Simulation summary

VNb (Pmm2, No. 25); HSE06 hybrid DFT (remark: doubtful: it relaxed to a cell whose proportions differ from the given one's by over 8%); V/N 16 Å³/atom